Computed values

formula & space group & case & method & remark & result \\
\hline
Sc₆Bi₂SbTe₃ & C2/m & - & DFT (PBEsol) & - & DOS within ~0.4 eV of EF 0.552 states/eV per atom \\
Pd₅AuAgIn₅ & Cm & +1% (100) biaxial strain & DFT (r2SCAN) & - & DOS within ~0.4 eV of EF 0.376 states/eV per atom; strain energy 2.320 meV atom⁻¹; mean in-plane stress (negative in compression) 1.684 GPa \\
CoAl₂SeO₈ & Cmmm & - & DFT (PBEsol) & - & DOS within ~0.4 eV of EF 0.228 states/eV per atom; spin polarization around the Fermi energy -60.47 %; maximum site-projected spin moment 0.624 μ_B \\
Pt₂CoRu₅Al₈ & I4/mmm & (100) plane strained biaxially by +2%, remaining dimensions unchanged & vdW-DF2 & - & DOS within ~0.4 eV of EF 0.504 states/eV per atom \\
Eu4La4Sb3As & Amm2 & - & DFT (r2SCAN) & - & DOS within ~0.4 eV of EF 2.118 states/eV per atom; spin polarization around the Fermi energy 75.17 %; maximum site-projected spin moment 7.019 μ_B \\
Nb₁₀Pb₇ & P3̄1m & - & SCAN+rVV10 & - & DOS within ~0.4 eV of EF 0.591 states/eV per atom \\
ordered Ta₀.₅Nb₀.₅S₂ & P3̄m1 & - & DFT (r2SCAN) & - & DOS within ~0.4 eV of EF 0.650 states/eV per atom \\
TiSb4 & Ibam & - & DFT (r2SCAN) & - & DOS within ~0.4 eV of EF 0.504 states/eV per atom \\
TiRuAl & Amm2 & +1.5% axial strain in the [001] direction & rev-vdW-DF2 & - & DOS within ~0.4 eV of EF 1.017 states/eV per atom; strain energy 1.828 meV atom⁻¹; uniaxial normal stress (compression negative) 2.707 GPa \\
Sr₄In₃AuN₄ & I4mm & - & DFT (r2SCAN) & - & DOS within ~0.4 eV of EF 0.336 states/eV per atom \\
Ta₂Sn₃S₂Se₈ & P3m1 & - & TASK & - & DOS within ~0.4 eV of EF 0.265 states/eV per atom \\
Sc₈Ge₄O & R3̄m & under an applied pressure of 5 GPa & mTASK & doubtful: the average over energy may be far from the value at the Fermi level itself, and can even change the other way & DOS within ~0.4 eV of EF 0.743 states/eV per atom \\